1. Ba2AlTaO6 [Fm-3m], on the lattice of Sr2AlTaO6: r²SCAN lowest optical phonon at the zone centre (negative if imaginary) 157.2 cm⁻¹, mean electronic relative permittivity 4.363, long-wavelength refractive index (mean over directions) 2.089, birefringence (extraordinary less ordinary index) 0.000